First-principles data

DFT-r2SCAN run on Zn₂GeSiN₄ in No. 121 finished: electron Fröhlich coupling constant = 0.548, polaron binding energy for electrons = 51 meV, electron polaron effective mass = 0.29 mₑ, hole polaron coupling constant (Froehlich alpha) = 1.41, E_bind of the hole polaron = 131 meV, polaron-renormalized hole effective mass = 2.1 mₑ
HSE06 + SOC run on BaBi₂Se₄ in No. 63 finished: intrinsic σ/τ at 300 K = 0.00066 ×10¹⁸ per Ω m s, intrinsic σ/τ at 600 K = 0.10 ×10¹⁸ per Ω m s, intrinsic σ/τ at 900 K = 0.68 ×10¹⁸ per Ω m s
r2SCAN+rVV10 and r2SCAN run on AgMg₂InTe₄ in No. 121 finished: max. thickness-shear k² = 0.9 %, maximum effective transverse piezoelectric stress constant of a clamped thin film = 0.13 C/m², maximum energy harvesting figure of merit = 0.2 GPa
DFT-r2SCAN run on Nb₄N₅ in No. 87 finished: maximum phonon frequency = 678 1/cm, DOS-weighted average phonon frequency ωav = 374 1/cm, θD (from mean phonon frequency) = 717 K, largest gap in the phonon spectrum = 54 1/cm, vibrational energy at 0 K = 69.5 meV/atom, specific heat cv at 298 K = 0.379 J g⁻¹ K⁻¹